Formula  Space group  Theory  Result  experiment
GeSi2  P3m1  DFT-PBEsol  lattice constant a 3.903 Å; lattice constant c 19.10 Å  -
monoclinic ordered Ge0.75Si0.25O2  C2, No. 5  DFT-r2SCAN  lattice constant a 7.050 Å; lattice constant b 7.043 Å; lattice constant c 7.022 Å  -
orthorhombic NbMo  Cmmm, No. 65  DFT-PBE  lattice constant a 3.229 Å; lattice constant b 4.598 Å; lattice constant c 4.527 Å  -
rock-salt ZrN  Fm-3m  DFT-PBEsol  lattice constant a 4.555 Å; density 7.397 g/cm³; mean distance to the nearest neighbour 2.277 Å; shortest distance between two atoms 2.277 Å  a = 4.57 Å (face-centred cubic, powder, X-ray diffraction), density = 7 g/cm³ (ceramic, true specific gravity)